Mo in Im-3m, in biaxial tension in (111), equal strains in the plane, free along its normal; DFT-r2SCAN (remark: past the first instability in r2SCAN); separation r(Mo–Mo) of the neighboring atoms pulled apart most when biaxially strained by 6% 2.862 angstrom; separation r(Mo–Mo) of the neighboring atoms pulled apart most when biaxially strained by 8% 2.909 angstrom; separation r(Mo–Mo) of the neighboring atoms pulled apart most when biaxially strained by 10% 2.955 angstrom; separation r(Mo–Mo) of the neighboring atoms pulled apart most when biaxially strained by 12% 3.002 angstrom; separation r(Mo–Mo) of the neighboring atoms pulled apart most when biaxially strained by 14% 3.049 angstrom; separation r(Mo–Mo) of the neighboring atoms pulled apart most when biaxially strained by 16% 3.097 angstrom